Q: What does DFT-HSE06 give for tetragonal Zr₂Sn(100) in P4/nmm (8.1 Å slab)?
A: The calculated electronic band gap is 0.00 eV.

Q: What does HISS give for trigonal MgZn₃Se₃Te(112̄0) in P3m1 (10.3 Å slab)?
A: The calculated electronic band gap is 2.91 eV.

Task: estimate the DFT-HSE06 result for η-Ti₃N₂.
Answer: calculated electronic band gap 0.00 eV

Task: estimate the rSCAN result for tetragonal FeIn₃ in P4₂/mnm.
Answer: calculated electronic band gap 0.36 eV

Task: estimate the SCAN0 result for Ba3SrZr2S4Te4 in Amm2.
Answer: calculated electronic band gap 1.46 eV

Task: estimate the WC result for orthorhombic CdHg₃As₈ in C222.
Answer: calculated electronic band gap 0.00 eV

Task: estimate the HISS+SOC result for the (11-20) surface of SrZnGa in P63/mmc (9.1 Å film).
Answer: calculated electronic band gap 0.00 eV

Task: estimate the HISS result for the (101) surface of PdCo2Ge2 in P4/mbm (8.8 Å film).
Answer: calculated electronic band gap 0.00 eV

Q: What does DFT-HSE06 give for ZrNiAl-type GdPdAl(101̄0) (6.2 Å slab)?
A: The calculated electronic band gap is 0.00 eV.

Q: What does DFT-r2SCAN give for orthorhombic TaNb₇Ru in Imm2?
A: The calculated electronic band gap is 0.00 eV.

Q: What does r²SCAN+D3(BJ) give for trigonal Sr₂YS₃(112̄0) in P3̄m1 (8.1 Å slab)?
A: The calculated electronic band gap is 0.00 eV.

Task: estimate the OFR2 result for tetragonal CaY₂Cu(110) in P4/mmm (12.4 Å slab).
Answer: calculated electronic band gap 0.00 eV

Q: What does DFT-HSE06 give for orthorhombic InGaAs₂ in Cmmm?
A: The calculated electronic band gap is 0.68 eV.
Experiment gives Ga0.5In0.5As (alloy, F-43m) a band gap of 0.81 eV.

Q: What does DFT-HSE06 give for the (11-20) surface of LaPbSbO6 in P312 (8.2 Å film)?
A: The calculated electronic band gap is 3.10 eV.

Q: What does HISS give for NiAu2Zn3 in P4/mmm?
A: The calculated electronic band gap is 0.00 eV.

Task: estimate the MS-PBEl result for rhombohedral Y₂TeS(112̄0) in R3m (9.9 Å slab).
Answer: calculated electronic band gap 0.00 eV

Task: estimate the DFT-PBEsol result for monoclinic Co₃Ag₂Al(100) in C2/m (12.2 Å slab).
Answer: calculated electronic band gap 0.00 eV

Q: What does r²SCAN+D3(BJ)+SOC give for orthorhombic KNaPdS₂ in Cmc2₁?
A: The calculated electronic band gap is 1.36 eV.

Q: What does GLLB-SC give for monoclinic Sr₂HfSe₄ in P2₁/m?
A: The calculated electronic band gap is 3.95 eV.

Task: estimate the DFT-HSE06 result for the (11-20) surface of Ca2NH in R-3m (3.5 Å film).
Answer: calculated electronic band gap 2.10 eV

Task: estimate the DFT-r2SCAN result for a (001) film of IrGeSe (about 14 Å thick (on the ordered crystal's own axes), with S for the outermost Se).
Answer: calculated electronic band gap 0.00 eV

Task: estimate the HSE03 result for the (001) surface of Ta2Mn in I4/mmm (9.7 Å film).
Answer: calculated electronic band gap 0.00 eV

Q: What does DFT-HSE06 give for monoclinic Na₃CrSiCO₇ in P2₁/m?
A: The calculated electronic band gap is 4.26 eV.

Q: What does DFT-PBEsol give for cubic TiTaW₂(110) in F4̄3m (11.2 Å slab)?
A: The calculated electronic band gap is 0.00 eV.